Calculated properties

Ga migration along the hcp Ru (10-12)[1-210] symmetric tilt GB / DFT (r2SCAN) (remark: this method missed its lab check) / Ga_Ru–V_Ru pair migration barrier along [1-210]: 2.25 eV / Ga_Ru–V_Ru pair migration barrier along [10-1-1]: 2.67 eV / Em of the Ga interstitial/interstitialcy along [1-210]: 0.77 eV